- bare (110) face of tungsten, reaction C2H5S* + H2 → C2H6S + H* at a full inhibitor layer of diethyl sulfide (bound by Et2S → C2H5S* + C2H5*; 2.7 per nm²), surface cell area 1.48 nm², p = 10 Pa: transition-state theory on r2SCAN+rVV10 (remark: this method missed its lab check on layers' densities and losses; the products lie above the transition state; the reference surface relaxed to a lower form; the saddle covers only an earlier part of the step) log10 of the prefactor of the reaction from the adsorbed state in s⁻¹ (250 °C) 9.2
- TiN(111), with a full layer of O in the places of the next N, and H on one O in three, carrying the product of O-H* + MoO2Br2 → O-MoO2Br* + HBr, reaction MoO2Br* + H2 → MoHO2* + HBr, 0.93 nm² cell: r2SCAN+rVV10 (remark: a structure isn't fully relaxed) H-Br distance at the transition state (a bond that the reaction forms) 1.48 Å, Mo-H distance at the transition state (a bond that the reaction forms) 1.76 Å, H-H distance at the transition state (a bond that the reaction breaks) 1.46 Å, lower bound on the transition state's imaginary frequency 611 cm-1
- amorphous Al2O3 with 7.2 OH per nm², MoO2Cl2 adsorbed on a full inhibitor layer of octylphosphonic acid (bound by OctPO3H2 → OctPO3H2*; 4.5 per nm²), less one molecule per cell,, 1.11 nm² cell: transition-state theory on rev-vdW-DF2//r2SCAN+rVV10 (remark: not checked against measurements; one patch of a glass that a learned potential made; the reference layer relaxed to a lower form; the slab has a lower form; with estimated vibrations) Arrhenius activation energy of molecular desorption (400 °C) 0.57 eV, log10 of the rate constant of molecular desorption in s⁻¹ (250 °C) 11.7, log10 of the rate constant of molecular desorption in s⁻¹ (400 °C) 13.0
- Si(100)-(2×1), with one OH and one H on each dimer, and every OH on the same side of the row, reaction Si-H* + MoCl5 → Si-MoCl4* + HCl, 1.18 nm² cell: r2SCAN+rVV10 (remark: this method missed its lab check on barriers; a lower path may exist) transition-state energy (relative to the separated reactants) -0.26 eV
- amorphous WO₃ surface bearing 4.1 OH groups per square nanometer, a model of the native oxide on W metal, reaction C4H10O3P* + H* → C4H10 + HO3P* at a full inhibitor layer of butylphosphonic acid (bound by BuPO3H2 + OH* → PC4H10O3* + H2O; 1.4 per nm²), A = 1.46 nm² per cell: rev-vdW-DF2//r2SCAN+rVV10 (remark: r2SCAN+rVV10 missed its lab check on layers' densities and losses; one patch of a glass that a learned potential made; other bonds change too) reaction energy (to the adsorbed products) 0.77 eV, reaction energy (to the separated products) 1.12 eV, desorption energy of the gaseous product 0.35 eV
- amorphous SiO₂ film surface with an areal OH density of 4.1/nm², reaction O-H* + Cu(hfac)2 → O-Cu(hfac)* + Hhfac (Cu(hfac)2 = bis(hexafluoroacetylacetonato)copper) at a full inhibitor layer of (dimethylamino)trimethylsilane (bound by SiMe3(NMe2) + H* → SiC3H9* + C2H7N; 2.8 per nm²), less one molecule per cell,, surface cell area 1.45 nm², p = 10 Pa: transition-state theory on HSE06-D3(BJ)//r2SCAN+rVV10 (remark: not checked against measurements; an unconfirmed saddle; one patch of a glass that a learned potential made; the slab has a lower form; with estimated vibrations) log10 of the net rate per site in s⁻¹, ignoring competing reactions (150 °C) -8.3, log10 of the net rate per site in s⁻¹, ignoring competing reactions (250 °C) -7.2, log10 of the net rate per site in s⁻¹, ignoring competing reactions (350 °C) -6.4
- a-MoO₃ with 4.1 OH/nm² (Mo native oxide model), reaction O-H* + RuCp2 → O-Ru(C5H5)* + CpH (RuCp2 = bis(cyclopentadienyl)ruthenium), surface cell area 1.46 nm², p = 10 Pa: transition-state theory on HSE06-D3(BJ)//r2SCAN+rVV10 (remark: r2SCAN+rVV10 missed its lab check on sticking probabilities; a structure isn't fully relaxed; an electron probably moves on adsorption; an upper limit; from a constrained structure, not a true saddle; its electronic state is in doubt; one patch of a glass that a learned potential made; the adsorbed molecule is an ion; with estimated vibrations) log10 of the rate constant of the reaction from the adsorbed state in s⁻¹ (250 °C) -17.8
- Ge(100)-(2×1) with two H per dimer, one on each dimer atom, reaction Ge-H* + SiCl4 → Ge-Cl* + SiHCl3, surface cell area 1.28 nm², p = 10 Pa: transition-state theory on rev-vdW-DF2//r2SCAN+rVV10 (remark: this method missed its lab check on sticking probabilities) log10 of the net rate per site in s⁻¹, ignoring competing reactions (150 °C) -12.8, log10 of the net rate per site in s⁻¹, ignoring competing reactions (250 °C) -10.2, log10 of the net rate per site in s⁻¹, ignoring competing reactions (350 °C) -8.5, log10 of the net rate per site in s⁻¹, ignoring competing reactions (450 °C) -7.2